Formula  Case  Functional  Remark  Infrared intensity gained (per cell, as that of one line of the same height) [km/mol]
bare silicon (001) surface with a 2×1 reconstruction  gain peak (mostly the antisymmetric Si-H stretch of SiH2 bonded to Si) in the infrared difference spectrum (after less before, reacting groups only, field normal to the surface, 20 cm-1 line width) of the step Si2H6(g) → Si2H5* + H* (at the two atoms of one dimer (bare Si and bare Si)), 2.4 nm² supercell  r2SCAN+rVV10  not checked against measurements; this method's intensities are noisy on Si and Ge, and weak ones by twofold or more; the product may have lower forms  40
amorphous SiO2 with 4.1 OH per nm²  gain peak (mostly the O-H stretch of hydrogen-bonded OH bonded to Si) in the infrared difference spectrum (after less before, reacting groups only, field normal to the surface, 20 cm-1 line width) of the step O-H* + HfCl4 → O-HfCl3* + HCl, 1.5 nm² cell  r2SCAN+rVV10  not checked against measurements; one small patch, and a learned potential made the glass; the product may have lower forms  13